Calculations on a (110) film of KNa2Sb (about 8 Å thick) with PBEsol yield a lattice constant a of 5.434 Å, a lattice constant b of 7.686 Å, a mean distance to the nearest neighbour of 3.205 Å and a height between the outermost atoms of 5.762 Å.

With PBEsol, we obtain for a slab cut parallel to the (10-10) plane of LaRuZn (about 12 Å thick (on the ordered crystal's own axes)) a lattice constant a of 4.185 Å, a lattice constant b of 6.934 Å, a mean distance to the nearest neighbour of 2.658 Å and a height between the outermost atoms of 10.97 Å.

Calculations on Sn substituting for In in HfZrInAl (P4mm) (1 in 8) with r²SCAN yield a lattice constant a of 3.059 Å, a lattice constant c of 8.664 Å, a mean distance from the doped site to its 12 nearest neighbours of 3.146 Å and a change in volume per atom of 0.037 %.

Calculations on the Cd_Zn defect in Cu2ZnSiS4 (Pmn21, #31) (1 in 4) with HSE06 yield a lattice constant a of 7.424 Å, a lattice constant b of 6.490 Å, a lattice constant c of 6.182 Å, a mean distance from the doped site to its 4 nearest neighbours of 2.527 Å and a change in volume per atom of 1.593 %.